| Formula | Space group | System | Method | Remark | Result |
|---|---|---|---|---|---|
| YScIn2N4 | I-4m2 | (100) surface, 11.8 Å film | r2SCAN | - | mean nearest-neighbour (NN) spacing 2.264 angstrom; distance between the top and bottom atomic planes of the slab 9.539 angstrom; shortest nearest-neighbor distance 2.209 angstrom |
| (110)-oriented monoclinic InSnI3 surface | C2/m, No. 12 | film thickness 4.3 Å | HSE06 | - | mean nearest-neighbour (NN) spacing 2.961 angstrom; distance between the top and bottom atomic planes of the slab 3.802 angstrom; shortest nearest-neighbor distance 2.851 angstrom |
| Hf2Zr2TiN5 | I4mm | (110) surface, 9.0 Å film | r2SCAN | - | mean nearest-neighbour (NN) spacing 2.147 angstrom; distance between the top and bottom atomic planes of the slab 7.003 angstrom; shortest nearest-neighbor distance 2.006 angstrom |
| (0001)-oriented rhombohedral AgCu8 surface | R-3, No. 148 | film thickness 18.8 Å | r2SCAN | - | mean nearest-neighbour (NN) spacing 2.537 angstrom; distance between the top and bottom atomic planes of the slab 16.77 angstrom; shortest nearest-neighbor distance 2.503 angstrom |
| Fe5WSi4 | - | slab cut parallel to the (110) plane, thickness ≈ 8 Å, indices referred to the ordered cell, Co substituted for the outermost Fe | PBEsol | - | mean nearest-neighbour (NN) spacing 2.319 angstrom; separation of the outermost nuclei along the surface normal 6.020 angstrom; dNN between a substituted site and the rest of the film 2.209 angstrom |
| Ir2Pt | - | slab cut parallel to the (010) plane, roughly 12 Å in thickness, outermost Ir sites occupied by Co | PBEsol | - | mean nearest-neighbour (NN) spacing 2.609 angstrom; separation of the outermost nuclei along the surface normal 9.458 angstrom; dNN between a substituted site and the rest of the film 2.526 angstrom |
| (010)-oriented orthorhombic CaPdNiAl5 surface | Imm2, No. 44 | film thickness 10.9 Å | r2SCAN | - | mean nearest-neighbour (NN) spacing 2.499 angstrom; distance between the top and bottom atomic planes of the slab 9.918 angstrom; shortest nearest-neighbor distance 2.272 angstrom |
| (110)-oriented monoclinic Sc6As2S surface | C2/m, No. 12 | film thickness 3.5 Å | r2SCAN | - | mean nearest-neighbour (NN) spacing 2.589 angstrom; distance between the top and bottom atomic planes of the slab 2.733 angstrom; shortest nearest-neighbor distance 2.413 angstrom |
| (110)-oriented tetragonal Mg2ZrTi surface | P4mm, No. 99 | film thickness 4.2 Å | r2SCAN | - | mean nearest-neighbour (NN) spacing 2.869 angstrom; distance between the top and bottom atomic planes of the slab 2.134 angstrom; shortest nearest-neighbor distance 2.674 angstrom |
| (0001)-oriented rhombohedral Sc4HfAl2 surface | R-3m, No. 166 | film thickness 14.5 Å | r2SCAN | - | mean nearest-neighbour (NN) spacing 2.872 angstrom; distance between the top and bottom atomic planes of the slab 13.31 angstrom; shortest nearest-neighbor distance 2.807 angstrom |
| Ca2CuAl3 | P63/mmc | (10-10) surface, 9.7 Å film | r2SCAN | - | mean nearest-neighbour (NN) spacing 2.831 angstrom; distance between the top and bottom atomic planes of the slab 8.415 angstrom; shortest nearest-neighbor distance 2.647 angstrom |
| (110)-oriented MnP-type ZrTe surface | Pnma, No. 62 | film thickness 8.3 Å | r2SCAN | - | mean nearest-neighbour (NN) spacing 2.841 angstrom; distance between the top and bottom atomic planes of the slab 8.418 angstrom; shortest nearest-neighbor distance 2.764 angstrom |
| Hf3TiSe8 | R-3m | sheet, 2 layers | HSE06+D3 | - | mean nearest-neighbour (NN) spacing 2.606 angstrom; separation of the outermost nuclei along the surface normal 9.614 angstrom; average layer-to-layer distance 6.464 angstrom |
| (101)-oriented tetragonal Ni8Sb surface | I4/mmm, No. 139 | film thickness 12.9 Å | PBEsol | - | mean nearest-neighbour (NN) spacing 2.395 angstrom; distance between the top and bottom atomic planes of the slab 11.50 angstrom; shortest nearest-neighbor distance 2.335 angstrom |
| Hf3ZrSeTe7 | Cm | sheet, 1 layer | r2SCAN+D3(BJ) | - | mean nearest-neighbour (NN) spacing 2.828 angstrom; separation of the outermost nuclei along the surface normal 3.618 angstrom; a 3.964 angstrom; lattice parameter b 13.70 angstrom |
| (110)-oriented orthorhombic Ag2Cu7 surface | Immm, No. 71 | film thickness 4.2 Å | r2SCAN | - | mean nearest-neighbour (NN) spacing 2.491 angstrom; distance between the top and bottom atomic planes of the slab 2.167 angstrom; shortest nearest-neighbor distance 2.429 angstrom |
| TiMnRhGe | F-43m | (110) surface, 8.4 Å film | PBEsol | - | mean nearest-neighbour (NN) spacing 2.499 angstrom; distance between the top and bottom atomic planes of the slab 6.561 angstrom; shortest nearest-neighbor distance 2.476 angstrom |
| (010)-oriented orthorhombic MgZn2SSe2 surface | Imm2, No. 44 | film thickness 10.0 Å | HSE06 | - | mean nearest-neighbour (NN) spacing 2.404 angstrom; distance between the top and bottom atomic planes of the slab 8.426 angstrom; shortest nearest-neighbor distance 2.295 angstrom |
| NaCoNi2O6 | C2/m | (100) surface, 9.3 Å film | r2SCAN | - | mean nearest-neighbour (NN) spacing 1.880 angstrom; distance between the top and bottom atomic planes of the slab 8.964 angstrom; shortest nearest-neighbor distance 1.765 angstrom |
| (110)-oriented orthorhombic YGe3 surface | Cmcm, No. 63 | film thickness 7.8 Å | r2SCAN | - | mean nearest-neighbour (NN) spacing 2.581 angstrom; distance between the top and bottom atomic planes of the slab 6.780 angstrom; shortest nearest-neighbor distance 2.450 angstrom |
| (001)-oriented tetragonal ZrCo4P2 surface | P42/mnm, No. 136 | film thickness 3.5 Å | PBEsol | - | mean nearest-neighbour (NN) spacing 2.256 angstrom; distance between the top and bottom atomic planes of the slab 2.138 angstrom; shortest nearest-neighbor distance 2.193 angstrom |
| (100)-oriented orthorhombic Ni5Al3 surface | Pbam, No. 55 | film thickness 9.9 Å | r2SCAN | - | mean nearest-neighbour (NN) spacing 2.382 angstrom; distance between the top and bottom atomic planes of the slab 9.003 angstrom; shortest nearest-neighbor distance 2.345 angstrom |
| rhombohedral SnInSbTe4 | R3m, No. 160 | free-standing 2D crystal, 1L nanosheet | rev-vdW-DF2 | - | mean nearest-neighbour (NN) spacing 3.036 angstrom; separation of the outermost nuclei along the surface normal 10.91 angstrom; a 4.335 angstrom |
| monoclinic Pd3NiSe8 | C2/m, No. 12 | free-standing 2D crystal, 2-layer stack | r2SCAN+D3(BJ) | - | mean nearest-neighbour (NN) spacing 2.435 angstrom; separation of the outermost nuclei along the surface normal 7.694 angstrom; average layer-to-layer distance 4.994 angstrom |
| (10-10)-oriented hexagonal PdZn5 surface | P-62m, No. 189 | film thickness 16.3 Å | r2SCAN | - | mean nearest-neighbour (NN) spacing 2.627 angstrom; distance between the top and bottom atomic planes of the slab 14.75 angstrom; shortest nearest-neighbor distance 2.571 angstrom |
| Mn3Co | I4/mmm | (100) surface, 5.2 Å film | PBEsol | doubtful | mean nearest-neighbour (NN) spacing 2.373 angstrom; distance between the top and bottom atomic planes of the slab 4.318 angstrom; shortest nearest-neighbor distance 2.290 angstrom |
| (11-20)-oriented rhombohedral Zr3C surface | R-3m, No. 166 | film thickness 8.1 Å | r2SCAN | - | mean nearest-neighbour (NN) spacing 2.412 angstrom; distance between the top and bottom atomic planes of the slab 6.434 angstrom; shortest nearest-neighbor distance 2.145 angstrom |
| (100)-oriented tetragonal Ba2Y2Bi2S surface | I4/mmm, No. 139 | film thickness 7.7 Å | r2SCAN | - | mean nearest-neighbour (NN) spacing 2.976 angstrom; distance between the top and bottom atomic planes of the slab 5.607 angstrom; shortest nearest-neighbor distance 2.611 angstrom |
| (010)-oriented orthorhombic NbW surface | Cmmm, No. 65 | film thickness 6.8 Å | r2SCAN | - | mean nearest-neighbour (NN) spacing 2.747 angstrom; distance between the top and bottom atomic planes of the slab 4.669 angstrom; shortest nearest-neighbor distance 2.696 angstrom |
| YMnSiN | - | slab cut parallel to the (100) plane, thickness ≈ 7 Å, indices referred to the ordered cell, Co substituted for the outermost Mn | PBEsol | - | mean nearest-neighbour (NN) spacing 2.030 angstrom; separation of the outermost nuclei along the surface normal 5.860 angstrom; dNN between a substituted site and the rest of the film 2.276 angstrom |
| (110)-oriented monoclinic Sr3Cu4Al2 surface | C2/m, No. 12 | film thickness 12.0 Å | r2SCAN | - | mean nearest-neighbour (NN) spacing 2.678 angstrom; distance between the top and bottom atomic planes of the slab 11.33 angstrom; shortest nearest-neighbor distance 2.378 angstrom |
| (010)-oriented monoclinic BaPt2AsSb surface | P21/m, No. 11 | film thickness 9.3 Å | r2SCAN | - | mean nearest-neighbour (NN) spacing 2.713 angstrom; shortest nearest-neighbor distance 2.440 angstrom |